r²SCAN predicts that the (0001) surface of Zr4Au2C3 (space group P-3m1) (slab: large) has a fluorine adsorption energy calculated with the r²SCAN functional of -0.27 eV.

r²SCAN predicts that LiMg$_5$O$_{30}$Ti$_{12}$(031) (space group Amm2, orthorhombic) (slab: large) has a fluorine adsorption energy calculated with the r²SCAN functional of 1.88 eV.

r²SCAN gives the (111) surface of fcc Fe (space group Fm-3m) a fluorine adsorption energy calculated with the r²SCAN functional of -1.45 eV.

r²SCAN predicts that the (001) surface of TiGa2Al2 (space group I4/mmm) (slab: large) has a fluorine adsorption energy calculated with the r²SCAN functional of -0.72 eV.